DFT results

1. rock-salt TaC [Fm-3m]: isotropic Eliashberg theory in r²SCAN r2SCAN-based critical temperature within the isotropic Migdal–Eliashberg formalism 11.4 K [measured: superconducting temperature = 10.2 K (stoichiometric TaC1.00, inductive method)]
2. Zr3CBi [Cmcm]: isotropic Eliashberg theory in r²SCAN r2SCAN-based critical temperature within the isotropic Migdal–Eliashberg formalism 0.3 K
3. Nb$_{3}$Te$_{2}$ [No. 139]: isotropic Eliashberg theory in r²SCAN r2SCAN-based critical temperature within the isotropic Migdal–Eliashberg formalism 1.3 K
4. TaW [No. 227]: isotropic Eliashberg theory in r²SCAN r2SCAN-based critical temperature within the isotropic Migdal–Eliashberg formalism 0.3 K
5. ordered Hf$_{0.75}$Zr$_{0.25}$N [No. 166]: isotropic Eliashberg theory in r²SCAN r2SCAN-based critical temperature within the isotropic Migdal–Eliashberg formalism 12.2 K
6. Ag4Zn3Al2 [P-1]: isotropic Eliashberg theory in r²SCAN r2SCAN-based critical temperature within the isotropic Migdal–Eliashberg formalism 0.0 K
7. hafnium disilicide [No. 180]: isotropic Eliashberg theory in r²SCAN r2SCAN-based critical temperature within the isotropic Migdal–Eliashberg formalism 0.8 K
8. Ti4SiC2 [Cmcm]: isotropic Eliashberg theory in r²SCAN r2SCAN-based critical temperature within the isotropic Migdal–Eliashberg formalism 0.0 K